Crystal	Case	Functional	Remark	Distance from the attacked B to the leaving O [Å]	Distance from the attacked B to the molecule's Cl [Å]	Distance from the molecule's Cl to the transferred H [Å]	Distance from the leaving O to the transferred H [Å]
BSG oxide with a 4:15 B-to-Si atomic ratio (simulation cell Si<sub>30</sub>B<sub>8</sub>O<sub>72</sub>)	reaction B-O + HCl → B-Cl + H-O of one molecule with one B-O bond, in the product formed at one bond taken as typical, 1.36 Å long, attacked B 3-fold coordinated by O, leaving O attached to 1 B and 1 Si at 149° from the bond	r2SCAN+rVV10	the glass is a bond-switching model; the attacked bond doesn't fully break	1.73	1.85	3.18	0.97